At the HSE06 ΔSCF level, a Zn atom (bonded to 4 O at 1.91 to 2.07 Å; 2.3 Å from the defect's centre; 1.5 Å into the amorphous HfO2 from the interface) at an O vacancy (charge +2; 3.1 Å into the amorphous HfO2 from the interface) in a stack of bilayer of a-HfO<sub>2</sub> on top of a-InGaZn<sub>4</sub>O<sub>7</sub> (remark: atoms' shifts narrowly missed their lab check; one small model of the interface; includes a wider rearrangement of the stack) shows a Zn 2p CLS vs. the same atom with the defect absent of 0.47 eV. According to r²SCAN ΔSCF, a Zn atom (neighbours O at 2.08, 2.13, 2.15 and 2.15 Å; H at 1.58 Å; nearest metal Zn at 2.73 Å; 1.58 Å from the defect) at an O vacancy with one H 2.7 Å away (charge -1; as H on metal; the missing O was bonded to 1 In and 3 Zn; the metals nearest to the vacant site are In at 1.4 Å, Zn at 2.2 Å, Zn at 2.4 Å, Zn at 3.0 Å and In at 3.2 Å) in amorphous InGaZnO<sub>4</sub> (remark: not checked against measurements; a learned potential made the glass; metals trap two of the electrons, and in HSE06 such forms are almost never as stable as charge +1; includes a lasting rearrangement of the glass; without the cell's charged background, about 0.2 eV higher per unit of positive charge) has a ΔBE(Zn 2p) relative to the Zn mean in the defect-free film of 0.14 eV. According to LAK ΔSCF on r²SCAN geometries, a Zn atom (with a share of the trapped electrons; neighbours O at 1.93, 2.00 and 2.12 Å; nearest metal Ga at 2.56 Å; 1.77 Å from the defect) at an O vacancy (charge 0; the missing O was bonded to 1 Ga and 2 Zn; nearest metals Ga at 1.5 Å, Zn at 1.8 Å, Zn at 2.1 Å, Ga at 2.8 Å and Ga at 3.3 Å) in amorphous oxide of Ga and Zn in the atomic ratio 1:1 (remark: not checked against measurements; a learned potential made the glass) has a ΔBE(Zn 2p) relative to the Zn mean in the defect-free film of -0.15 eV. According to r²SCAN ΔSCF, a Zn atom (neighbours O at 1.94, 2.04, 2.11 and 2.43 Å; H at 1.75 Å; nearest metal In at 3.07 Å; 1.75 Å from the defect) at an O vacancy with one H 3.4 Å away (charge -1; as H on metal; the missing O was bonded to 3 In and 1 Zn; the metals nearest to the vacant site are In at 1.7 Å, In at 2.0 Å, In at 2.4 Å, In at 2.5 Å and Zn at 3.7 Å) in amorphous oxide of In and Zn in the atomic ratio 5:1 (remark: not checked against measurements; a learned potential made the glass; the structure isn't a minimum in HSE06; it may ionize in a larger cell; metals trap two of the electrons, and in HSE06 such forms are almost never as stable as charge +1; without the cell's charged background, about 0.2 eV higher per unit of positive charge) has a ΔBE(Zn 2p) relative to the Zn mean in the defect-free film of 0.51 eV.